| Crystal | Symmetry | Case | Method | Remark | Result |
|---|---|---|---|---|---|
| Ge₃Si₂C | P3m1, No. 156 | neutral v_Ge defect (next to 3 Ge and 1 Si), 24 atoms/cell | GFN1-xTB (tight binding) | - | N(E) within ~0.4 eV of EF 0.311 states/eV per atom |
| Hf₃TaAl₂C₂ | P3m1, No. 156 | Y_Hf defect (site 2 of 3), site fraction 1/12 | DFT-LDA | - | N(E) within ~0.4 eV of EF 0.381 states/eV per atom |
| Sc3HfPd4 | R-3m | W substituting for Hf, 1 in 4 | r2SCAN meta-GGA | - | N(E) within ~0.4 eV of EF 0.721 states/eV per atom |
| SrScPd₂Al | I4̄m2, No. 119 | Ga_Al defect, site fraction 1/5 | r2SCAN meta-GGA | - | N(E) within ~0.4 eV of EF 0.677 states/eV per atom |
| Sr₃Ag₂Zn₂P₄ | P3̄m1, No. 164 | Sb_P defect (3-fold site), site fraction 1/12 | HSE06 hybrid DFT | doubtful | N(E) within ~0.4 eV of EF 0.032 states/eV per atom |
| MnFeNiGa | F-43m | - | r2SCAN+rVV10 | - | N(E) within ~0.4 eV of EF 0.620 states/eV per atom; spin polarization near the Fermi level 55.49 %; maximum local spin moment 3.147 Bohr magnetons |
| BaIrNiAs₂ | I4̄m2, No. 119 | neutral v_Ni defect, 25 atoms/cell | HSE06 hybrid DFT | - | N(E) within ~0.4 eV of EF 0.599 states/eV per atom |
| AuCu₂AlS₄ | I4̄2m, No. 121 | Zn_Al defect, site fraction 1/4 | HSE06 hybrid DFT | - | N(E) within ~0.4 eV of EF 0.477 states/eV per atom |